First-principles data

With r2SCAN, we obtain for the germanium-carbon pair (Ge_Si–C_i) in Si (net spin 0 μB at charge 0 and 1 μB at charge -1) (remark: such values missed their lab check) a Franck–Condon energy EFC in final charge state 0, from the ground-state geometry of initial charge state -1 of 0.15 eV, a Huang-Rhys parameter for charge state 0, from the relaxed geometry of charge state -1 of 7.5, an effective phonon energy at charge 0, 0/-1 configuration coordinate of 21 meV, a Franck–Condon energy EFC in final charge state -1, from the ground-state geometry of initial charge state 0 of 0.06 eV, a Huang-Rhys parameter for charge state -1, from the relaxed geometry of charge state 0 of 3.0 and an effective phonon energy at charge -1, 0/-1 configuration coordinate of 19 meV.
Calculations on the reaction Ti(NH3)CpCl2* → Ti(NH3)CpCl* + Cl* on N/Ti-terminated TiN(100) with harmonic transition-state theory on r²SCAN+rVV10//rev-vdW-DF2 (remark: the same calculation in rev-vdW-DF2 missed its lab check on barriers) yield a base-10 logarithm of the forward reaction rate constant in s⁻¹ at 200 °C of 11.9, a base-10 logarithm of the forward reaction rate constant in s⁻¹ at 300 °C of 12.0 and a base-10 logarithm of the forward reaction rate constant in s⁻¹ at 400 °C of 12.1.
With r2SCAN, we obtain for Si on Al's site next to interstitial O in alpha-Al2O3 [R-3c] (charge -1, C1 symmetry, atom: the defect's Si, with 6 O as neighbours) a maximum eigenvalue of the atom's 3×3 on-site Hessian block (all other atoms frozen) of 45.1 eV/Å², a second-largest eigenvalue of the single-atom Hessian (all other atoms frozen) of 26.9 eV/Å² and a smallest eigenvalue of the on-site force-constant matrix with all other atoms held fixed of 22.3 eV/Å².
Calculations on the surface reaction HCOOH* → HCOO* + H* over Ru(0001) at a chd coverage of 1.3 per nm² (1.59 nm² cell, chd: 1,3-cyclohexadiene) with RPBE//rev-vdW-DF2 (remark: not checked against measurements; the search may have missed a lower arrangement of the layer) yield a reaction energy relative to isolated adsorbed species, without coadsorbate interactions of -0.95 eV.
Calculations on cleavage of Si2H6* into SiH3SiH2* and H* on CoSi(100) with Co/Si termination and 1.9 preadsorbed Cp per nm² (1.56 nm² cell) with harmonic transition-state theory on r²SCAN+rVV10//rev-vdW-DF2 (remark: the same calculation in rev-vdW-DF2 missed its lab check on clean surfaces' barriers; it may split as it lands; the slab's lower magnetic state isn't used) yield a base-10 logarithm of the forward reaction rate constant in s⁻¹ at 200 °C of 11.5, a base-10 logarithm of the forward reaction rate constant in s⁻¹ at 300 °C of 11.8 and a base-10 logarithm of the forward reaction rate constant in s⁻¹ at 400 °C of 12.0.
Calculations on a loss peak (mostly the O-H stretch of weakly hydrogen-bonded OH bonded to Si; the 2nd highest in wavenumber of 3 such) in the infrared difference spectrum (after less before, reacting groups only, field normal to the surface, 20 cm-1 line width) of the step O-MoOCl3* + H2O → O-MoOCl2(OH)* + HCl (earlier: MoOCl4 binds at O-H and loses Cl as HCl) on α-cristobalite SiO2(101) slab bearing 4.9 single silanols (≡Si-OH) per square nanometer of surface (1.6 nm² cell) with r²SCAN+rVV10 (remark: not checked against measurements; the product may have lower forms) yield an IR band strength lost per cell, taken as that of one line with the same peak amplitude of 12 km/mol.
Calculations on COOH adsorbed on Mo(110) with a precoverage of 7.1 CO nm⁻² (1.12 nm² cell) with optB88-vdW//rev-vdW-DF2 (remark: the same calculation in rev-vdW-DF2 missed its lab check on clean surfaces) yield a formation energy taking H2O(g), CH4(g) and H2(g) as reference states of 0.41 eV and an adsorption energy penalty vs. the clean surface (positive = weaker binding) of -0.10 eV.
With HSE06 on r²SCAN geometries, we obtain for bulk SiGe (F-43m) in which 3.12% of the silicon sites are occupied by beryllium (impurity density 7.3×10²⁰ cm⁻³) (ordered alloy, periodic array of neutral dopants, at the undoped r2SCAN lattice, no spin-orbit coupling) (remark: this method missed its lab check) a calculated Eg(doped) − Eg(undoped), taken between host-like band edges of -0.136 eV.
Calculations on a Zn atom (bonded to 4 O at 1.93 to 2.09 Å) in non-crystalline Ga-Zn oxide of metal composition Ga:Zn = 1:1 (defect-free, quenched sample 5) with HSE06 on r²SCAN geometries (remark: such values missed their lab check; a learned potential made the glass) yield a QCC C_Q for Zn-67 of 21.9 MHz.
With HSE06, we obtain for osmium replacing indium (Os_In) in InP (net spin 0 μB at charge +1 and 1 μB at charge 0) a total mass-weighted distortion ΔQ (+1/0) of 2.44 amu^½ Å and a max. atomic displacement, +1/0 of 0.12 angstrom.
With HSE06, we obtain for gold replacing hafnium (Au_Hf) in ordered Hf0.5Zr0.5O2 [#4] (an ordered alloy) (remark: spin-orbit coupling matters here, and is left out; less sure for a partly filled d or f shell; the host's gap may be too narrow) a (-/2-) defect level above the top of the valence band of 2.98 eV, a (-/2-) defect level below the bottom of the conduction band of 2.76 eV, a (2-/3-) defect level above the top of the valence band of 3.35 eV and a (2-/3-) defect level below the bottom of the conduction band of 2.38 eV.
Calculations on In in solid solution in RuSi [#221] (rich limits set by the pure elements or spontaneous vacancies, ignoring other compounds) with RPBE on r²SCAN geometries (remark: the same calculation in r2SCAN missed its lab check) yield an equilibrium Ea for Si-vacancy-assisted diffusion from the ground-state site, Ru-rich of 1.92 eV and a Q (V_Si mechanism, equilibrium, Si-rich, from the most stable site) of 2.39 eV.
With ωB97M-V/C-PCM//B3LYP-D4, we obtain for Si–O scission in SiO2 by F⁻(aq) with NH4⁺(aq) (cluster model: Si(OSiH3)(OH)2-OH) (3 further explicit waters, etchant at 1 mol/L, its parts already together, associative path) (remark: this method missed its lab check) a Gibbs free energy barrier at 25 °C (largest rise from the reactants or any preceding minimum) of 48.7 kJ mol⁻¹ and a log10(k_Eyring/s⁻¹) per bond at 25 °C with 1 mol/L pre-associated etchant of 4.3.
With r²SCAN on HSE06 geometries, we obtain for the gallium-hydrogen pair (Ga_Mg–H_i) in MgO (charge -1, spin 1/2, about C3v symmetry, nucleus: Mg with 6 O at 2.01 to 2.12 Å, 4.29 Å from the atom with the most spin, mean of 3 alike) (remark: this charge is never the stable one; the isotropic part lacks core polarization) a ²⁵Mg Fermi contact term a_iso of -7.44 MHz and a ²⁵Mg axial hyperfine parameter b (A∥ = a + 2b) of -0.41 MHz.
With r²SCAN+rVV10, we obtain for antipolar orthorhombic (Pbca) Hf0.5Zr0.5O2 with Al on 12.5% of the cation sites and compensating vacancies on 3.12% of the O sites (clamped to the polar phase's (111) plane at 0% biaxial strain, in its own lowest orientation, one quasi-random Hf14Zr14Al4O62 cell) a cell volume normalised by the number of cation sites of 32.68 Å^3 and an average in-plane stress (positive = tensile, negative = compressive) of 2.4 GPa.
Calculations on a surface N atom (bonded to 2 H and Ga, and to Ga of the adsorbate; donating an H bond to N; level with the adsorbate-free surface's top heavy atom) beside the adsorbed product of the step N-H* + GaMe3 → N-GaMe2* + CH4 on GaN(10-10), with one NH2 on each top Ga and one H on each top N (coverage 1.01 per nm²) with PBEsol ΔSCF on r²SCAN+rVV10 geometries (remark: its lab check passed, but had no case like this; the product may have lower forms) yield a binding energy Eb of the nitrogen 1s level with respect to the vacuum level of the surface without adsorbates (calibrated to one measured line) of 402.75 eV and an EB(N 1s) − EB(substrate N 1s) of 1.51 eV.